Calculated properties

## monoclinic Zn2Sb2O7 (C2/c), using the Zn2V2O7 cell parameters
PBEsol results
softest optical mode frequency at q = 0 (negative if unstable): 38.28 cm^-1

## rhombohedral NiAuCd2 (R3m)
PET-OMat-S (machine-learned potential) results
softest optical mode frequency at q = 0 (negative if unstable): 51.53 cm^-1

## trigonal CsRb2Br3 (P-3m1)
PBEsol results
softest optical mode frequency at q = 0 (negative if unstable): 41.86 cm^-1
mean electronic dielectric constant ε∞: 2.616
long-wavelength refractive index n∞ averaged over polarisation directions: 1.617
optical birefringence (extraordinary minus ordinary): 0.002

## Hf4AgGa (I422)
PET-MAD-S 1.6 (machine-learned potential) results
softest optical mode frequency at q = 0 (negative if unstable): 78.18 cm^-1

## Cd3Zn3SeTe5 (P3m1), +1% uniaxial strain along [0001]
Stillinger-Weber (force field) results
softest optical mode frequency at q = 0 (negative if unstable): 27.56 cm^-1

## tetragonal InGaTe2 (I4/mcm), ε_[100] = -1.5%, uniaxial
PBEsol results
softest optical mode frequency at q = 0 (negative if unstable): -44.04 cm^-1

## orthorhombic ScZr4Cd (Cmmm)
HSEsol results
remark: doubtful: it relaxed to a cell whose proportions differ from the given one's by over 8%
softest optical mode frequency at q = 0 (negative if unstable): 83.33 cm^-1

## NaSrAlH6 (F-43m)
HSE06 results
softest optical mode frequency at q = 0 (negative if unstable): 13.84 cm^-1

## Cu2AgSn2 (P-3m1)
PBEsol results
softest optical mode frequency at q = 0 (negative if unstable): 64.22 cm^-1
phonon contribution to the basal-plane electrical resistivity at 300 K: 14.59 uOhm cm
ρc (phonon-limited, 300 K): 9.589 uOhm cm
dimensionless electron–phonon coupling λel-ph: 0.560
electronic MFP λe (T = 300 K): 8.383 nm

## Rh5Ni (P4/mmm), +2% uniaxial strain along [001], other dimensions held
r²SCAN results
softest optical mode frequency at q = 0 (negative if unstable): 91.31 cm^-1

## Ti4RuCu3 (P4mm)
r²SCAN results
softest optical mode frequency at q = 0 (negative if unstable): 64.94 cm^-1

## TaNbCu3Al3 (P4mm), -1.5% biaxial strain in the (001) plane
HSE06 results
softest optical mode frequency at q = 0 (negative if unstable): 110.7 cm^-1

## orthorhombic ZnHg3Se4 (Amm2)
Stillinger-Weber (force field) results
softest optical mode frequency at q = 0 (negative if unstable): 21.25 cm^-1

## rock-salt calcia, (110) plane strained biaxially by +2%
rigid-ion Morse (force field) results
softest optical mode frequency at q = 0 (negative if unstable): 326.5 cm^-1

## cubic Ca3PbO5 (P-43m)
r²SCAN results
softest optical mode frequency at q = 0 (negative if unstable): -60.73 cm^-1
optical birefringence (extraordinary minus ordinary): 0.000

## rhombohedral Ge3S2SeTe3 (R3), using the Hf3S2SeTe3 cell parameters
rVV10 results
softest optical mode frequency at q = 0 (negative if unstable): -85.62 cm^-1

## orthorhombic TaNb2Mn (Immm), using the HfNb2Mn cell parameters
HSE06 results
softest optical mode frequency at q = 0 (negative if unstable): 125.7 cm^-1

## Rh3Ag2Sb (P-3m1), +2.4% biaxial strain in the (0001) plane, other dimensions held
PBEsol results
softest optical mode frequency at q = 0 (negative if unstable): 71.16 cm^-1

## tetragonal Sr2Se3 (I4_1md), at a pressure of 3 GPa
r²SCAN results
softest optical mode frequency at q = 0 (negative if unstable): 26.54 cm^-1

## PbSi7C2Ge6 (Imm2), +0.8% uniaxial strain along [001]
MACE-MPA-0 (machine-learned potential) results
softest optical mode frequency at q = 0 (negative if unstable): 35.21 cm^-1

## trigonal GaAsSiSe (P3m1)
SevenNet-l3i5+D3(BJ) (machine-learned potential) results
softest optical mode frequency at q = 0 (negative if unstable): 54.64 cm^-1

## cubic MnCu4In (F-43m), ε_[110] = +3%, uniaxial
PET-OMat-S (machine-learned potential) results
softest optical mode frequency at q = 0 (negative if unstable): 59.84 cm^-1

## tetragonal Y2NiIn (P4/mmm)
MACE-MPA-0 (machine-learned potential) results
softest optical mode frequency at q = 0 (negative if unstable): 80.11 cm^-1

## monoclinic AlGa3P2Sb2 (C2), (100) plane strained biaxially by -3%
r²SCAN results
softest optical mode frequency at q = 0 (negative if unstable): 74.46 cm^-1
mean electronic dielectric constant ε∞: 11.19
long-wavelength refractive index n∞ averaged over polarisation directions: 3.345